Calculated properties

Crystal & Theory & Remark & Result \\
\hline
monolayer SnS stacked on monolayer MoSi2N4 & r²SCAN+rVV10 with HSE06 band edges & this method failed a lab check: barrier for holes & valence-band edge of the bottom layer above that of the top layer -0.985 eV \\
In0.25Ga0.75As0.0625P0.9375–In0.25Al0.75As heterointerface, coherently strained to (001)-oriented In0.125Al0.875As & HSE06 with spin–orbit coupling & - & valence-band edge of the first layer above that of the second layer 0.0666 eV; calculated E_g(second layer) 1.90 eV \\